DFT results

With r2SCAN, we obtain for H₄LiNi₂ in Cmcm, No. 63 a formation energy of -0.18 eV per atom.